First-principles data

Crystal; System; Functional; Remark; Shortest Cl-Zr bond length between adsorbate and surface [angstrom]; Shortest Cl-O bond length between adsorbate and surface [angstrom]; d_min(H···Cl) for O-H···Cl hydrogen bonds donated by the surface [angstrom]; Largest change in Cl-Cl bond length on adsorption [angstrom]
Cl2 adsorbed on hydroxylated monoclinic ZrO2(-111), with 4.5 bridging OH per nm²; coverage 0.75 per nm², intact; r2SCAN+rVV10; "at best metastable, as a reacted form is lower in r2SCAN+rVV10; a bond of the surface opens"; 2.90; 1.98; 2.38; 0.347